[r²SCAN] Ta2Nb8Rh in C2/m: DOS(EF) (with SOC) = 0.96 per eV per atom, SOC-corrected cohesive energy = 6.57 eV atom⁻¹
[r²SCAN] SrCaNi4 in F-43m: elastic constant C11 = 132 GPa, elastic constant C12 = 70.2 GPa, elastic constant C44 = 42.6 GPa